Simulation summary

compound	space group	theory	remark	result
BeCdZn2S4	Amm2	GGA-PBEsol	-	formation enthalpy -0.8 eV/atom
BaCaSb	I4/mmm	r²SCAN	-	V/N 38 Å³/atom
Tl2SbBi	I-42d	PET-OMAD-S (machine-learned potential)	without LO-TO splitting	highest Γ-point phonon frequency 144 1/cm
GeAlSbSe	P3m1	SevenNet-l3i5+D3(BJ) (machine-learned potential)	-	formation enthalpy -0.3 eV/atom